Computed values

HfCp(NMe2)3 adsorbed on fluorinated anatase TiO2(101), with 5.2 terminal F and 5.2 bridging F per nm², molecular adsorbate, areal density 0.86 nm⁻² / r2SCAN+rVV10 (remark: the gap nearly closes, so it's sensitive to the cell and method) / nonlocal vdW term of the adsorption energy: -0.75 eV
HBr on the bare NiO(100) surface, coverage 0.73 per nm², reacted: split into Br (on Ni) and H (on O), 1 Br-H bond opened / r2SCAN+rVV10 (remark: no Hubbard U) / nonlocal vdW term of the adsorption energy: -0.17 eV